compound, functional, remark, "E_bind at the most favourable binding site, free-atom reference, positive when bound [eV]", energy of the most strongly bound site measured from the adatom state on the pristine sheet [eV]
one Mo atom on free-standing monolayer 1H-MoS2 with Re in place of one Mo, rev-vdW-DF2 on r2SCAN+rVV10 geometries, the same calculation in r2SCAN+rVV10 missed its lab check; a lower state that displaces an atom of the sheet isn't counted, 3.52, -1.81